First-principles data

DFT-PBEsol run on TaNb3AsBi3 (Pmm2), +2.4% uniaxial strain along [010], other dimensions held (remark: without LO-TO splitting) finished: ω_max(Γ) = 234 cm⁻¹
DFT-PBEsol run on Ruddlesden-Popper barium orthostannate, +2% uniaxial strain along [110] (remark: without LO-TO splitting) finished: ω_max(Γ) = 577 cm⁻¹